P substituting for Se (next to 3 Mo) in TaMoSe4 in P-6m2 (1 in 16) was studied in PBE+D3(BJ), where its a equals 3.354 angstrom, its lattice parameter c equals 12.49 angstrom, its mean distance between the dopant and its 3 nearest neighbours equals 2.413 angstrom and its change in average atomic volume equals -1.187 %.
The (010) surface of TiGeSi in Imm2 (5.2 Å film) was studied in DFT (LDA) (remark: doubtful: it includes the strain energy of another functional's geometry), where its surface formation energy equals 1.88 J/m².
Within BLYP, the (100) surface of α-As2Te3 in C2/m (13.9 Å film) is found to have a valence band maximum below the vacuum level of 4.42 eV.
A sheet of α-MgCl2 in R-3m (1 layer) was studied in DFT (LDA), where its energy of cleavage equals 0.17 J/m².